ordered InAs$_{0.375}$Sb$_{0.625}$ (#2), Te$_{\mathrm{Sb}}$ center (site 3 of 3), with 20% tellurium | DFT-PBEsol | average DOS within approximately ±0.4 eV of the Fermi level: 0.495 states/eV per atom
Ga$_9$Au$_2$Cu$_{10}$Mg$_3$Ca$_6$ (#5), intermediate pair configuration | vdW-DF2 | average DOS within approximately ±0.4 eV of the Fermi level: 0.483 states/eV per atom
PdGeS$_2$Se (#12) | DFT-HSE06 | calculated largest spacing between adjacent energy levels near the Fermi level: 2.054 eV | calculated energy separation between the highest filled and lowest empty states: 2.054 eV
MnSnSb2O8 (Cmmm), neutral Sb vacancy, 24-atom cell | DFT-PBEsol (remark: not the ground state) | average DOS within approximately ±0.4 eV of the Fermi level: 0.233 states/eV per atom | spin polarization near the Fermi level: 81.51 % | total magnetization of the cell: 5 μB | maximum site-projected spin moment: 2.311 μB
BiNa$_2$KBr$_6$ (#146), K$_{\mathrm{i}}^{0}$ center, periodic cell with 30 atoms | SCAN+rVV10 | total magnetization of the cell: 0.985 μB | maximum site-projected spin moment: 0.407 μB
Cd3Zn3STe5 (P1) | DFT-r2SCAN | lattice parameter a: 4.355 Å | unit-cell parameter b: 7.240 Å | cell length c: 11.63 Å
In$_4$ZrSc$_5$ (#123) | MS1 | average DOS within approximately ±0.2 eV of the Fermi level: 0.759 states/eV per atom
WTaN (#157), (10$\bar{1}$0) surface, thickness t = 9.0 Å | DFT-r2SCAN | WF: 4.27 eV
Hf2InC (R3m), Nb substituting for Hf (site 1 of 2), 1 in 14 | DFT-PBEsol | average DOS within approximately ±0.4 eV of the Fermi level: 0.324 states/eV per atom
γ-Nb4N3 (I4/mmm), Ag substituting for Nb (5-fold site), 1 in 20 | DFT-r2SCAN | substitution energy: 3.25 eV
BiNiTe (#156), (11$\bar{2}$0) surface, thickness t = 8.0 Å | SG4 | calculated electronic band gap: 0.00 eV
PtSn2Nb2S10 (Cm), sheet, 2 layers | r2SCAN+D3(BJ) | mean NN distance: 2.426 Å | vertical distance between the top and bottom atoms: 8.922 Å | average layer spacing d$_{avg}$: 5.728 Å
Ca$_2$SF$_2$ (#164), (10$\bar{1}$1) surface, thickness t = 9.0 Å | r2SCAN+D3(BJ) | surface energy σ: 1.48 J m-2
InAg$_2$ScO$_4$ (#164), (10$\bar{1}$0) surface, thickness t = 5.6 Å | DFT-PBEsol | E$_{vac}$ − E$_{CBM}$: 4.53 eV
BeZn2Te3 (P3m1) | PET-OMAD-S+D3(BJ) (machine-learned potential) | K$_0$: 57 GPa
Sr$_3$GeO$_5$ (#140), B$_{\mathrm{Ge}}$ center, 1 in every 4 substituted | SevenNet-0 (machine-learned potential) | substitution energy: -0.70 eV